DFT results

- α-cristobalite SiO2(101) with 4.9 single silanols per nm², band of the O-H stretch of hydrogen-bonded OH bonded to Si and Zr (one mode per cell) at the reacting site after the step O-SiMe3* + ZrCl4 → O-ZrCl3* + SiMe3Cl (earlier: SiMe3(NMe2) binds at O-H and loses NMe2 as HNMe2), 1.6 nm² cell: r²SCAN+rVV10 (remark: such values missed their lab check in r2SCAN+rVV10; the product may have lower forms; rough for a hydrogen-bonded group) Morse-estimated fundamental ν01 3359 1/cm